Calculated properties

PET-MAD-S 1.6 (machine-learned potential) gives Ga2In3P5 [Imm2] (remark: without LO-TO splitting) a top zone-centre optical mode of 363 cm-1.

GGA-PBEsol gives Al4NSb3 [I-42m] (remark: without LO-TO splitting) a top zone-centre optical mode of 569 cm-1.

HSE06 hybrid DFT gives cubic AlNaCs2F6 ((001) plane strained biaxially by +2%, remaining dimensions unchanged) (remark: without LO-TO splitting) a top zone-centre optical mode of 516 cm-1.

PET-OMAD-S (machine-learned potential) gives SnTiScN [P-3m1] (remark: without LO-TO splitting) a top zone-centre optical mode of 540 cm-1.